Computed values

crystal	system	functional	zero-point energy change on adsorption [eV]	net Bader charge on the adsorbate [e]	work function change on adsorption (one adsorbate per 0.85 nm²) [eV]	highest harmonic wavenumber of the adsorbate [cm-1]
tmeda adsorbed on Co(0001)	tmeda: tetramethylethylenediamine	rev-vdW-DF2	0.04	0.01	-1.96	3020